* HfN4TiZn2 (Pmn21, orthorhombic): HSE calculated electronic band gap 3.81 eV